Simulation summary

| Formula | Space group | Theory | D_calc [g/cm³] | Energy above the lowest-energy combination of other phases [meV per atom] | Cohesive energy per atom [eV per atom] |
|---|---|---|---|---|---|
| La2ReO5 | I4/m, no. 87 | DFT (r2SCAN) | 7.49 | -48 | 6.77 |